{"compound": "CaAsH", "space_group": "P21/m, no. 11", "method": "GW (G0W0@r2SCAN)", "calculated smallest direct gap [eV]": 1.865}
{"compound": "Zn3In2O6", "space_group": "R3m, no. 160", "system": "-1.5% biaxial strain parallel to (0001)", "experimental value": "unstrained Zn3In2O6 (lamellar, wurtzite-type ZnO slabs interspersed with InO3 lamella, R-3m): band gap 2.6 eV", "method": "HSE06 hybrid DFT", "calculated smallest direct gap [eV]": 2.296, "energy relative to the unstrained cell [meV/atom]": 5.845, "mean in-plane stress, positive in tension [GPa]": -5.033}
{"compound": "NaIn3P2Te2", "space_group": "P-4m2, no. 115", "system": "-3% biaxial strain parallel to (001)", "method": "TASK", "calculated smallest direct gap [eV]": 1.709}
{"compound": "CdY2PbO6", "space_group": "R3, no. 146", "method": "DFT-LDA", "calculated smallest direct gap [eV]": 1.759}
{"compound": "CaSc2HfO6", "space_group": "R-3, no. 148", "method": "r2SCAN meta-GGA", "calculated smallest direct gap [eV]": 5.074}
{"compound": "InAl3Sb2P2", "space_group": "P3m1", "system": "+1.5% uniaxial strain along [1-100]", "method": "revTPSS", "calculated smallest direct gap [eV]": 0.200}
{"compound": "Pb3ZnS3Te", "space_group": "Pm, no. 6", "method": "r2SCAN meta-GGA", "calculated smallest direct gap [eV]": 1.552}
{"compound": "K2CdGeCl6", "space_group": "R3, no. 146", "method": "HSE06 hybrid DFT", "calculated smallest direct gap [eV]": 3.774}
{"compound": "CaAl2Te4", "space_group": "P4/nbm, no. 125", "system": "-0.5% biaxial strain parallel to (001)", "method": "WC", "calculated smallest direct gap [eV]": 1.257}
{"compound": "ZrPt2SSe5", "space_group": "P3m1, no. 156", "system": "+2.25% uniaxial deformation along [0001]", "method": "HISS+SOC", "calculated smallest direct gap [eV]": 1.342}
{"compound": "AgCuIn2Te4", "space_group": "I-4, no. 82", "system": "at 4 GPa", "method": "HSE06 hybrid DFT", "calculated smallest direct gap [eV]": 1.198}
{"compound": "CsZn4P3", "space_group": "P4/mmm", "system": "-1.2% uniaxial strain along [001]", "method": "HSEsol", "calculated smallest direct gap [eV]": 0.734}
{"compound": "KLiCu2Br4", "space_group": "I222", "system": "-1% uniaxial strain along [010]", "method": "HISS", "calculated smallest direct gap [eV]": 5.140}
{"compound": "KNaAsH", "space_group": "P3m1", "method": "GGA-PBEsol", "calculated smallest direct gap [eV]": 1.131}
{"compound": "Cu2GeS2Se", "space_group": "Imm2", "system": "+1% biaxial strain in the (001) plane, other dimensions held", "method": "HISS", "remark": "doubtful", "calculated smallest direct gap [eV]": 1.184}
{"compound": "Ba2Ca2O2SeTe", "space_group": "P3m1, no. 156", "method": "HSE06 hybrid DFT", "calculated smallest direct gap [eV]": 2.991}
{"compound": "Bi2S2Se", "space_group": "R-3m, no. 166", "method": "CAM-B3LYP", "calculated smallest direct gap [eV]": 4.202}
{"compound": "LiYPtSn", "space_group": "F-43m", "method": "sX-LDA", "calculated smallest direct gap [eV]": 1.183}
{"compound": "rhombohedral Al4C3", "system": "[1-100], [0001] shear strain component = +2.25%", "method": "DFT-LDA", "calculated smallest direct gap [eV]": 1.994}
{"compound": "K2Mg2Si2O7", "space_group": "P-31m, no. 162", "method": "B1WC", "calculated smallest direct gap [eV]": 6.869}
{"compound": "In3P2Sb", "space_group": "I-4m2, no. 119", "method": "HSE06 hybrid DFT", "calculated smallest direct gap [eV]": 0.627}
{"compound": "Sr3Ca3SnS8", "space_group": "R-3m, no. 166", "system": "-3% uniaxial deformation along [11-20]", "method": "r2SCAN+D3(BJ)-ATM", "calculated smallest direct gap [eV]": 1.360}
{"compound": "MgAg2SiSe4", "space_group": "I-42m, no. 121", "method": "HSE06 hybrid DFT", "calculated smallest direct gap [eV]": 1.835}
{"compound": "TiGeSi2O8", "space_group": "Immm, no. 71", "method": "HSE06 hybrid DFT", "calculated smallest direct gap [eV]": 3.513}